Within DFT-PBEsol, HfCuSiAs [P4/nmm] is found to have a shear modulus μ of 83 GPa and a Young's modulus of 208 GPa. Ti6ON2 [P-31m] was studied in DFT-r2SCAN, where its shear modulus μ equals 113 GPa and its Young's modulus equals 285 GPa. NaNdFeWO6 [P21] was studied in r2SCAN+U, where its volume per atom equals 12.1 Å³/atom. Within r2SCAN+U, Ni2Ge3O8 [C2/m] is found to have a phonon mean free path at 50% cumulative lattice thermal conductivity at 300 K (BTE, r2SCAN+U) of 102.4 nm and a r2SCAN+U BTE 4ph share of heat-carrying phonon scattering at T = 300 K of 3.1 %.